Computed values

[r2SCAN meta-GGA] non-crystalline InGaZnO4 formed by cooling at 270 kelvin per picosecond, Ga atom (neighbours O at 1.88, 1.88, 1.93, 1.99 and 2.02 Å; nearest metal Ga at 2.86 Å), quenched structure 4, no defects (remark: not checked against measurements; a learned potential made the glass): initial-state ΔBE(Ga 1s) vs. the Ga mean in the defect-free film = 0.26 eV